Task: estimate the r²SCAN+D4 result for the KBiSeTe(112̄0) surface (R3m, No. 160) (10.9 Å thick film).
Answer: surface formation energy 0.46 J/m2

Task: estimate the DFT-r2SCAN result for a neutral Cd-site vacancy (site 4 of 4) in Cd₆Se₅Te (Pmm2, No. 25) (24-atom simulation cell).
Answer: mean outward displacement of first-shell atoms from the defect site -0.121 Å and greatest distance moved by any host atom 0.181 Å

Q: What does DFT-PBEsol give for a neutral Al interstitial in IrAl5 (I4/mcm) (24-atom cell, Ir-rich)?
A: The energy of formation is 1.79 eV.

Q: What does r²SCAN+D3(BJ) give for TiSnS₃Se (P3m1, No. 156)?
A: The lattice constant a is 3.584 Å and the lattice parameter c is 23.82 Å.